Computed values

When CaSn2S5 (Pmmn) is calculated with r2SCAN+rVV10, the average electron effective mass is 0.36 m_e.